Calculated properties

Compound	Method	Remark	Result
C2/m Pt3Si(11-1) on P-3m1 HfS2(0001)	r2SCAN+rVV10	this method failed a lab check: work of separation	work of separation 0.83 J/m²
I4/mmm Sr2ZnN2(001) on Pnma GeSe(100)	r2SCAN+rVV10 with HSE06 band edges	-	valence offset (film less substrate) 0.62 eV; conduction offset (film less substrate) 0.91 eV
MgTe(10-10) (P63mc)/Cu2ZnSiS4(010) (Pmn21) stack	r2SCAN+rVV10	-	work of separation 0.34 J/m²; shortest distance across 2.64 Å; interface dipole 0.58 eV
AgAlSe2(101) (I-42d)/AgGaSe2(101) (I-42d) interface	r2SCAN+rVV10 with dielectric-dependent hybrid r2SCAN band edges	not checked against measurements	valence offset (film less substrate) -0.44 eV; conduction offset (film less substrate) 0.74 eV
film of a-SnO2 on GaN	r2SCAN with hybrid band edges	a learned potential made the glass	hole barrier 0.924 eV
amorphous Hf0.6Y0.4O1.8 on Si	r2SCAN with hybrid band edges	a learned potential made the glass; this method failed its lab check	electron barrier 1.60 eV; hole barrier 3.505 eV
junction between InP and MgTe0.1875Se0.8125, strained to InP (110)	HSE06 + spin-orbit coupling	this method failed a lab check: barrier for electrons	electron barrier from the first layer into the second 0.822 eV
F-43m GaAs(110) on F-43m AlP(110)	r2SCAN+rVV10 with HSE06 band edges	-	valence offset (film less substrate) 1.20 eV; conduction offset (film less substrate) 0.24 eV
ZrTe3/AlP(001) Schottky junction	r2SCAN with HSE06 band edges	this method failed its lab check	electron barrier 0.55 eV; hole barrier 1.70 eV
BN(0001) (P63/mmc)/SnS(100) (Pnma) stack	r2SCAN+rVV10	-	work of separation 0.32 J/m²; shortest distance across 3.50 Å; interface dipole -0.29 eV
BaPd(111) (Cmcm) contact on MgNb2O6(100) (Pbcn)	r2SCAN+rVV10 with HSE06 band edges	this method failed a lab check: a barrier's change between two metals on one substrate	electron barrier 0.45 eV; hole barrier 4.73 eV
I-42d CuInSe2(110) on I-42d ZnGeAs2(110)	r2SCAN+rVV10	not checked against measurements	valence offset (film less substrate) -0.05 eV; conduction offset (film less substrate) -0.63 eV